First-principles data

Calculations on a lutetium–sulfur defect pair (Lu_Hf–S_O) in monoclinic HfO2 (net charge -1, at the O lattice position having 3 Hf atoms 2.04 to 2.14 Å away) with DFT-r2SCAN (remark: such values missed their lab check, which had only other elements; the frozen core may make Hf's shifts 10 to 20% too large) yield an initial-state shift in Hf 4f core-electron binding energy (ΔCEBE) from its perfect-crystal value, for a single atom 2.7 Å from the defect center of -0.28 eV, an initial-state shift in Hf 4f core-electron binding energy (ΔCEBE) from its perfect-crystal value, for a single atom 2.8 Å from the defect center of -0.30 eV and an initial-state shift in Hf 4f core-electron binding energy (ΔCEBE) from its perfect-crystal value, for a single atom 4.0 Å from the defect center of -0.11 eV.

With DFT-r2SCAN, we obtain for a silicon–hydrogen defect pair (Si_Hf–H_i) in hafnon (HfSiO4) (q = -1) (remark: such values missed their lab check, which had only other elements) an initial-state shift in Hf 4f core-electron binding energy (ΔCEBE) from its perfect-crystal value, for a single atom 3.6 Å from the defect center of -0.79 eV and an initial-state shift in Hf 4f core-electron binding energy (ΔCEBE) from its perfect-crystal value, for a single atom 3.7 Å from the defect center of 0.13 eV.